CaMnCO<sub>4</sub> [Ccc2, no. 37] by DFT-r2SCAN => total magnetic moment per atom 0.00 μ_B/atom